Simulation summary

ScAs (space group P63/mmc, hexagonal), Hf dopant on a Sc site (Hf_Sc), 1 out of 16 | r²SCAN | lattice constant a 3.862 Å | lattice constant c 12.90 Å | mean distance from the doped site to its 6 nearest neighbours 2.728 Å | change in volume per atom -0.449 %
enargite-type Cu3PS4, I dopant on a S site (I_S) (site 2 of 3), 1 out of 16 | r²SCAN | lattice constant a 7.258 Å | lattice constant b 6.320 Å | lattice constant c 6.197 Å | mean distance from the doped site to its 4 nearest neighbours 2.627 Å | change in volume per atom 3.653 %
hcp Ni (space group P63/mmc, hexagonal), substitutional Cu impurity (Cu_Ni), 1 out of 36 | r²SCAN | lattice constant a 2.445 Å | lattice constant c 4.074 Å | mean distance from the doped site to its 12 nearest neighbours 2.474 Å | change in volume per atom 0.211 %
NaAuPbTe2 (space group P-1, triclinic) | r²SCAN | lattice constant a 4.982 Å | lattice constant b 7.944 Å | lattice constant c 8.340 Å
CaYSc2Se4 (space group P2/m, monoclinic), Zr dopant on a Ca site (Zr_Ca), 1 out of 4 | r²SCAN | lattice constant a 6.887 Å | lattice constant b 3.975 Å | lattice constant c 6.862 Å | mean distance from the doped site to its 6 nearest neighbours 2.838 Å | change in volume per atom -1.166 %
Sc6Ru5Fe (space group C2/m, monoclinic) | r²SCAN (remark: doubtful: the cells may be in different spin or electronic states, so their differences needn't come from the stated change) | lattice constant a 7.897 Å | lattice constant b 13.47 Å | lattice constant c 4.532 Å
TaW4N5 (space group P-6m2, hexagonal) | r²SCAN | lattice constant a 2.874 Å | lattice constant c 14.39 Å
lacunar spinel Ti4GaS8, Br dopant on a S site (Br_S) (3-fold site), doped with 3.12% bromine | r²SCAN | lattice constant a 9.974 Å | mean distance from the doped site to its 3 nearest neighbours 2.587 Å | change in volume per atom 0.153 %
Pd2CuIn (space group P3m1, trigonal) | r²SCAN | lattice constant a 2.937 Å | lattice constant c 8.504 Å | density 10.22 g/cm³ | mean distance to the nearest neighbour 2.666 Å | shortest distance between two atoms 2.587 Å
D03 Fe3Ga, Hg dopant on a Ga site (Hg_Ga), 1 out of 8 | r²SCAN | lattice constant a 5.834 Å | mean distance from the doped site to its 8 nearest neighbours 2.597 Å | change in volume per atom 2.049 %
Hf2Nb2WC5 (space group R3m, rhombohedral), Ge dopant on a C site (Ge_C) (next to 6 Hf), 1 out of 20 | r²SCAN | lattice constant a 3.224 Å | lattice constant c 39.48 Å | mean distance from the doped site to its 6 nearest neighbours 2.465 Å | change in volume per atom 2.996 %
MgScTaO5 (space group Amm2, orthorhombic), S dopant on an O site (S_O) (site 2 of 6), 1 out of 30 | HSE | lattice constant a 10.22 Å | lattice constant b 3.983 Å | lattice constant c 10.16 Å | mean distance from the doped site to its 4 nearest neighbours 2.465 Å | change in volume per atom 2.665 %
RbMgCl3 (space group Pm-3m, cubic) | r²SCAN | lattice constant a 5.005 Å
Cu2CdSiS4 (space group Pmn21), I substituting for S (site 1 of 3), 1 in 16 | r²SCAN | lattice constant a 7.805 Å | lattice constant b 6.523 Å | lattice constant c 6.254 Å | mean distance from the doped site to its 4 nearest neighbours 2.847 Å | change in volume per atom 4.127 %
Sr2Pd3AlSi4 (space group P-4m2, tetragonal) | r²SCAN | lattice constant a 4.224 Å | lattice constant c 10.45 Å
In2Si2O7 (space group C2/m), Li substituting for Si, 1 in 6 | r²SCAN | lattice constant a 6.578 Å | lattice constant b 8.694 Å | lattice constant c 4.824 Å | mean distance from the doped site to its 4 nearest neighbours 1.797 Å | change in volume per atom 2.118 %